Simulation summary

[LAK on r2SCAN geometries] amorphous In-Ga oxide (In:Ga = 1:2), In atom (neighbours O at 2.03, 2.14, 2.16, 2.16, 2.20 and 2.34 Å; nearest metal Ga at 2.99 Å; 3.33 Å from the defect) at interstitial H (charge +1; as a hydroxyl; nearest metals Ga at 2.6 Å, Ga at 2.6 Å, Ga at 2.7 Å, Ga at 3.1 Å and In at 3.3 Å) (remark: such values missed their lab check, which had only other elements; a learned potential made the glass; includes a lasting rearrangement of the glass): ¹¹⁵In NQCC (C_Q) = 208 MHz, asymmetry parameter η of the electric field gradient tensor = 0.79
[r2SCAN] a-InGaZnO (In:Ga:Zn = 4:1:1), In atom (neighbours O at 2.11, 2.15, 2.25, 2.30 and 2.55 Å; H at 1.80 Å; nearest metal In at 3.15 Å; 1.8 Å from the defect) at an O vacancy holding one H (charge -1; as H on metal; the missing O was bonded to 4 In; nearest metals In at 1.9 Å, In at 1.9 Å, In at 2.2 Å, In at 2.7 Å and In at 3.9 Å) (remark: such values missed their lab check, which had only other elements; a learned potential made the glass; it may ionize in a larger cell; metals trap two of the electrons, and in HSE06 such forms are almost never as stable as charge +1): ¹¹⁵In NQCC (C_Q) = -300 MHz, asymmetry parameter η of the electric field gradient tensor = 0.82
[r2SCAN] indium zinc oxide (amorphous, 1 In per 1 Zn), In atom (bonded to 5 O and 1 H; to 6 O without the defect; 2.07 Å from the defect) at an O vacancy holding one H (charge -1; as H on metal; the missing O was bonded to 3 In; nearest metals In at 2.1 Å, In at 2.2 Å, In at 2.3 Å, Zn at 3.1 Å and Zn at 3.2 Å) (remark: such values missed their lab check, which had only other elements; a learned potential made the glass; it may ionize in a larger cell; metals trap two of the electrons, and in HSE06 such forms are almost never as stable as charge +1; the sign means little, as η is near 1): ¹¹⁵In NQCC (C_Q) = -120 MHz, asymmetry parameter η of the electric field gradient tensor = 0.93
[HSE06 on r2SCAN geometries] amorphous In-Ga oxide (In:Ga = 3:1), In atom (bonded to 6 O; 2.99 Å from the defect) at interstitial H (charge -1; as a hydroxyl; nearest metals In at 2.6 Å, In at 2.6 Å, In at 3.0 Å, In at 3.0 Å and Ga at 3.2 Å) (remark: such values missed their lab check, which had only other elements; a learned potential made the glass; it may ionize in a larger cell; metals trap two of the electrons, and in HSE06 such forms are almost never as stable as charge +1; includes a lasting rearrangement of the glass): ¹¹⁵In NQCC (C_Q) = -333 MHz
[LAK on r2SCAN geometries] amorphous In-Zn oxide (In:Zn = 5:1), In atom (bonded to 5 O; 3.64 Å from the defect) at an O vacancy holding one H (charge +1; as H on metal; the missing O was bonded to 3 In; nearest metals In at 1.9 Å, In at 2.0 Å, In at 2.1 Å, In at 3.6 Å and In at 3.7 Å) (remark: such values missed their lab check, which had only other elements; a learned potential made the glass; the sign means little, as η is near 1): ¹¹⁵In NQCC (C_Q) = 83 MHz
[LAK on r2SCAN geometries] indium zinc oxide (amorphous, 1 In per 3 Zn), In atom (bonded to 6 O; to 5 O without the defect; 3.05 Å from the defect) at an O vacancy with one H 3.4 Å away (charge -1; as H on metal; the missing O was bonded to 3 In and 1 Zn; the metals nearest to the vacant site are In at 1.7 Å, Zn at 2.0 Å, Zn at 2.2 Å, Zn at 2.7 Å and Zn at 3.0 Å) (remark: such values missed their lab check, which had only other elements; a learned potential made the glass; it may ionize in a larger cell; metals trap two of the electrons, and in HSE06 such forms are almost never as stable as charge +1): ¹¹⁵In NQCC (C_Q) = 269 MHz
[r2SCAN] indium gallium oxide (amorphous, 2 In per 1 Ga), In atom (bonded to 5 O; 3.21 Å from the defect) at interstitial H (charge -1; as a hydroxyl; nearest metals Ga at 2.4 Å, In at 2.7 Å, In at 2.8 Å, Ga at 2.8 Å and In at 3.0 Å) (remark: such values missed their lab check, which had only other elements; a learned potential made the glass; it may ionize in a larger cell; metals trap two of the electrons, and in HSE06 such forms are almost never as stable as charge +1; the sign means little, as η is near 1): ¹¹⁵In NQCC (C_Q) = -116 MHz, asymmetry parameter η of the electric field gradient tensor = 0.92
[LAK on r2SCAN geometries] indium gallium oxide (amorphous, 1 In per 5 Ga), In atom (bonded to 5 O; 3.90 Å from the defect) at interstitial H (charge -1; as a hydroxyl; nearest metals Ga at 2.3 Å, Ga at 2.5 Å, Ga at 2.6 Å, Ga at 2.7 Å and Ga at 2.9 Å) (remark: such values missed their lab check, which had only other elements; a learned potential made the glass; metals trap two of the electrons, and in HSE06 such forms are almost never as stable as charge +1; includes a lasting rearrangement of the glass): ¹¹⁵In NQCC (C_Q) = -251 MHz
[HSE06 on r2SCAN geometries] a-InGaZnO (In:Ga:Zn = 3:1:1), In atom (bonded to 5 O; 3.69 Å from the defect) at an O vacancy (charge 0; the missing O was bonded to 2 In and 2 Zn; nearest metals Zn at 1.4 Å, Zn at 1.5 Å, In at 2.4 Å, In at 2.6 Å and Zn at 3.6 Å) (remark: such values missed their lab check, which had only other elements; a learned potential made the glass): ¹¹⁵In NQCC (C_Q) = -230 MHz
[HSE06 on r2SCAN geometries] amorphous In-Ga-Zn oxide (In:Ga:Zn = 3:1:2), In atom (bonded to 6 O; 3.62 Å from the defect) at an O vacancy (charge 0; the missing O was bonded to 3 In and 1 Ga; nearest metals In at 1.5 Å, Ga at 1.8 Å, In at 2.3 Å, In at 2.4 Å and Zn at 3.0 Å) (remark: such values missed their lab check, which had only other elements; a learned potential made the glass; it may ionize in a larger cell): ¹¹⁵In NQCC (C_Q) = 236 MHz
[LAK on r2SCAN geometries] amorphous In-Ga-Zn oxide (In:Ga:Zn = 10:1:1), In atom (with a share of the trapped electrons; neighbours O at 2.16, 2.22, 2.26 and 2.28 Å; nearest metal In at 2.87 Å; 1.91 Å from the defect) at an O vacancy with one H 2.3 Å away (charge -1; as H on metal; the missing O was bonded to 3 In; the metals nearest to the vacant site are In at 1.5 Å, In at 1.9 Å, In at 2.3 Å, In at 3.1 Å and In at 3.5 Å) (remark: such values missed their lab check, which had only other elements; a learned potential made the glass; it may ionize in a larger cell; metals trap two of the electrons, and in HSE06 such forms are almost never as stable as charge +1; the sign means little, as η is near 1): ¹¹⁵In NQCC (C_Q) = 321 MHz, asymmetry parameter η of the electric field gradient tensor = 0.95
[r2SCAN with semicore states] a-InGaZnO (In:Ga:Zn = 2:1:3), In atom (bonded to 6 O at 2.10 to 2.53 Å), quenched structure 7, no defects (remark: such values missed their lab check, which had only other elements; a learned potential made the glass): ¹¹⁵In NQCC (C_Q) = 184 MHz
[r2SCAN] amorphous In-Ga-Zn oxide (In:Ga:Zn = 2:3:1), In atom (with a share of the trapped electrons; neighbours O at 2.09, 2.16, 2.31 and 2.54 Å; nearest metal In at 2.83 Å; 4.63 Å from the defect) at interstitial H (charge -1; as a hydroxyl; nearest metals In at 2.6 Å, Ga at 2.6 Å, In at 2.7 Å, Ga at 2.8 Å and In at 2.8 Å) (remark: such values missed their lab check, which had only other elements; a learned potential made the glass; metals trap two of the electrons, and in HSE06 such forms are almost never as stable as charge +1; includes a lasting rearrangement of the glass): ¹¹⁵In NQCC (C_Q) = 276 MHz, asymmetry parameter η of the electric field gradient tensor = 0.64
[LAK on r2SCAN geometries] amorphous In-Ga-Zn oxide (In:Ga:Zn = 1:1:4), In atom (bonded to 5 O; 3.85 Å from the defect) at an O vacancy holding one H (charge -1; as H on metal; the missing O was bonded to 1 Ga and 2 Zn; nearest metals Zn at 1.4 Å, Ga at 1.8 Å, Zn at 2.0 Å, Zn at 3.4 Å and In at 3.6 Å) (remark: such values missed their lab check, which had only other elements; a learned potential made the glass; it may ionize in a larger cell; metals trap two of the electrons, and in HSE06 such forms are almost never as stable as charge +1): ¹¹⁵In NQCC (C_Q) = -185 MHz
[r2SCAN] amorphous In-Ga oxide (In:Ga = 1:1), In atom (with a share of the trapped electrons; neighbours O at 2.10, 2.18, 2.29, 2.35 and 2.39 Å; nearest metal In at 2.79 Å; 2.73 Å from the defect) at interstitial H (charge -1; as a hydroxyl; nearest metals Ga at 2.3 Å, Ga at 2.6 Å, In at 2.6 Å, Ga at 2.7 Å and In at 2.7 Å) (remark: such values missed their lab check, which had only other elements; a learned potential made the glass; metals trap two of the electrons, and in HSE06 such forms are almost never as stable as charge +1; includes a lasting rearrangement of the glass): ¹¹⁵In NQCC (C_Q) = -342 MHz, asymmetry parameter η of the electric field gradient tensor = 0.43
[r2SCAN] amorphous In-Zn oxide (In:Zn = 2:1), In atom (bonded to 5 O; to 6 O without the defect; 2.54 Å from the defect) at interstitial H (charge -1; as H on metal; nearest metals In at 1.9 Å, In at 1.9 Å, In at 2.5 Å, In at 3.1 Å and In at 3.4 Å) (remark: such values missed their lab check, which had only other elements; a learned potential made the glass; the structure isn't a minimum in HSE06; usually not the lowest form at this charge; includes a lasting rearrangement of the glass): ¹¹⁵In NQCC (C_Q) = -263 MHz, asymmetry parameter η of the electric field gradient tensor = 0.63
[LAK on r2SCAN geometries] a-InGaZnO (In:Ga:Zn = 4:2:3), In atom (bonded to 5 O; 3.61 Å from the defect) at an O vacancy (charge 0; the missing O was bonded to 2 In and 1 Zn; nearest metals In at 1.8 Å, Zn at 2.0 Å, In at 2.1 Å, In at 3.5 Å and Ga at 3.5 Å) (remark: such values missed their lab check, which had only other elements; a learned potential made the glass; the sign means little, as η is near 1): ¹¹⁵In NQCC (C_Q) = 175 MHz
[HSE06 on r2SCAN geometries] a-InGaZnO (In:Ga:Zn = 1:1:2), In atom (bonded to 4 O; to 5 O without the defect; 2.14 Å from the defect) at an O vacancy holding one H (charge -1; as H on metal; the missing O was bonded to 2 In and 2 Zn; nearest metals Zn at 1.7 Å, Zn at 2.0 Å, In at 2.1 Å, In at 2.1 Å and In at 3.1 Å) (remark: such values missed their lab check, which had only other elements; a learned potential made the glass; it may ionize in a larger cell; metals trap two of the electrons, and in HSE06 such forms are almost never as stable as charge +1): ¹¹⁵In NQCC (C_Q) = -190 MHz
[LAK on r2SCAN geometries] indium zinc oxide (amorphous, 1 In per 2 Zn), In atom (bonded to 4 O and 1 H; to 5 O without the defect; 1.90 Å from the defect) at an O vacancy with one H 4.2 Å away (charge -1; as H on metal; the missing O was bonded to 2 In and 2 Zn; the metals nearest to the vacant site are In at 1.6 Å, Zn at 2.0 Å, Zn at 2.5 Å, In at 3.1 Å and Zn at 3.3 Å) (remark: such values missed their lab check, which had only other elements; a learned potential made the glass; it may ionize in a larger cell; metals trap two of the electrons, and in HSE06 such forms are almost never as stable as charge +1): ¹¹⁵In NQCC (C_Q) = -163 MHz
[HSE06 on r2SCAN geometries] a-InGaZnO (In:Ga:Zn = 5:1:3), In atom (bonded to 5 O; 3.62 Å from the defect) at an O vacancy holding one H (charge +1; as H on metal; the missing O was bonded to 2 In and 2 Zn; nearest metals Zn at 1.9 Å, Zn at 2.0 Å, In at 2.2 Å, In at 2.4 Å and Ga at 3.3 Å) (remark: such values missed their lab check, which had only other elements; a learned potential made the glass): ¹¹⁵In NQCC (C_Q) = 255 MHz
[LAK on r2SCAN geometries] a-InGaZnO (In:Ga:Zn = 1:4:1), In atom (bonded to 4 O; to 5 O without the defect; 3.95 Å from the defect) at an O vacancy holding two H (charge +2; as one H on metal and a hydroxyl; the missing O was bonded to 3 Ga; nearest metals Ga at 1.5 Å, Zn at 2.9 Å, Ga at 3.0 Å, Ga at 3.0 Å and Ga at 3.0 Å) (remark: such values missed their lab check, which had only other elements; a learned potential made the glass; includes a lasting rearrangement of the glass): ¹¹⁵In NQCC (C_Q) = 365 MHz
[r2SCAN with semicore states] In2O3 in the amorphous phase, In atom (bonded to 6 O at 2.08 to 2.48 Å), quenched structure 5, no defects (remark: such values missed their lab check, which had only other elements; a learned potential made the glass): ¹¹⁵In NQCC (C_Q) = 239 MHz
[LAK on r2SCAN geometries] a-InGaZnO (In:Ga:Zn = 2:2:1), In atom (bonded to 5 O; 2.98 Å from the defect) at interstitial H (charge +1; as a hydroxyl; nearest metals In at 2.7 Å, Zn at 2.9 Å, In at 3.0 Å, Zn at 3.0 Å and In at 3.0 Å) (remark: such values missed their lab check, which had only other elements; a learned potential made the glass; includes a lasting rearrangement of the glass): ¹¹⁵In NQCC (C_Q) = 384 MHz
[LAK on r2SCAN geometries] a-InGaZnO (In:Ga:Zn = 3:2:1), In atom (bonded to 6 O; 2.53 Å from the defect) at interstitial H (charge -1; as a hydroxyl; nearest metals Ga at 2.4 Å, In at 2.5 Å, In at 2.8 Å, In at 3.0 Å and In at 3.6 Å) (remark: such values missed their lab check, which had only other elements; a learned potential made the glass; it may ionize in a larger cell; metals trap two of the electrons, and in HSE06 such forms are almost never as stable as charge +1): ¹¹⁵In NQCC (C_Q) = 119 MHz